Computed values

DFT-r2SCAN run on silicon, B–O complex (B_Si–O_i), charge -1, C1 but nearly Cs symmetry, local vibrational mode: the highest of 5, an asymmetric Si-O-Si stretch finished: ν_harm(¹⁸O) − ν_harm(¹⁶O) for isotopic substitution of the defect O = -52.9 cm⁻¹